Calculated properties

| compound | case | method | remark | avg. ESP at upper-layer atoms minus avg. ESP at lower-layer atoms [mV] |
|---|---|---|---|---|
| parallel-stacked bilayer WSi$_{2}$N$_{4}$ (AbBcBbA BcCaCcB) | compressed along the stacking direction at 4 GPa, stacking written bottom first, anions in caps | HSE06 on r2SCAN+rVV10 geometries | not checked against measurements | 233.1 |